Relaxed structures from a DFT study of the gas-phase ligand exchange RhF6 + SiCl4 → RhClF5 + SiCl3F

They can include metastable forms and fragments. Learned potentials proposed many of the starting structures.

The products' complex (4 Cl, 6 F, 1 Rh and 1 Si atoms, quartet), relaxed in ωB97X-D3(BJ):
12
pbc="F F F"
Rh -1.186 0.262 -1.388
F -1.366 1.007 -3.076
F -1.004 -0.494 0.318
F -1.409 1.888 -0.62
F -0.742 -1.338 -2.125
F 0.82 1.111 1.741
F -2.964 -0.123 -1.361
Cl 1.141 0.787 -1.486
Si 1.423 -0.317 1.979
Cl 3.153 -0.125 2.978
Cl 0.196 -1.566 2.923
Cl 1.939 -1.091 0.117

An intermediate (4 Cl, 6 F, 1 Rh and 1 Si atoms, quartet), relaxed in ωB97X-D3(BJ):
12
pbc="F F F"
Rh -1.105 0.749 0.091
F -2.201 1.509 1.295
F -1.987 -0.827 0.023
F 0.011 2.163 -0.051
F -2.136 1.404 -1.291
F 0.235 -0.182 -1.332
F -0.012 0.05 1.437
Cl -0.446 0.506 4.125
Si 1.575 -1.11 -1.106
Cl 2.902 0.019 -0.143
Cl 2.168 -1.56 -2.961
Cl 0.998 -2.72 -0.086

The reactants' complex (4 Cl, 6 F, 1 Rh and 1 Si atoms, quartet), relaxed in ωB97X-D3(BJ):
12
pbc="F F F"
Rh -0.329 1.416 1.166
F -0.065 3.144 1.639
F -2.044 1.693 0.63
F -0.643 -0.52 0.675
F -0.916 1.037 2.878
F 0.25 1.77 -0.573
F 1.359 0.907 1.594
Cl 0.354 -3.481 -0.347
Si 0.571 -1.932 -1.584
Cl 0.481 -2.484 -3.509
Cl 2.15 -0.809 -1.171
Cl -1.168 -0.741 -1.398

The products' complex (4 Cl, 6 F, 1 Rh and 1 Si atoms, quartet), relaxed in ωB97X-D3(BJ):
12
pbc="F F F"
Rh 0.499 1.761 0.217
F 1.126 1.86 -1.484
F -0.301 1.552 1.83
F 2.061 2.352 0.939
F -0.118 3.505 0.108
F -1.071 -1.575 1.112
F 1.125 -0.004 0.324
Cl -1.569 1.054 -0.74
Si -0.552 -2.39 -0.123
Cl -1.823 -3.903 -0.474
Cl 1.309 -3.062 0.08
Cl -0.686 -1.15 -1.789

An intermediate (4 Cl, 6 F, 1 Rh and 1 Si atoms, quartet), relaxed in ωB97X-D3(BJ):
12
pbc="F F F"
Rh 0.73 -0.198 -0.837
F 2.125 -0.785 -1.804
F -0.957 0.478 0.345
F 0.558 1.283 -1.942
F -0.525 -1.069 -1.803
F 0.845 -1.654 0.313
F 1.709 0.78 0.324
Cl -0.307 -0.25 3.104
Si -1.683 -0.177 1.666
Cl -3.157 1.103 2.094
Cl -2.37 -1.964 1.12
Cl 3.031 2.454 -2.579

The reactants' complex (4 Cl, 6 F, 1 Rh and 1 Si atoms, quartet), relaxed in ωB97X-D3(BJ):
12
pbc="F F F"
Rh -1.233 -0.955 -0.119
F -0.769 -1.094 -1.852
F -1.593 -0.669 1.615
F -0.65 0.987 -0.236
F -2.991 -0.816 -0.559
F -1.473 -2.743 0.04
F 0.701 -0.841 0.318
Cl 0.798 1.088 2.297
Si 1.062 1.029 0.262
Cl 1.221 3.042 -0.133
Cl 1.751 0.491 -1.862
Cl 3.175 0.482 0.23
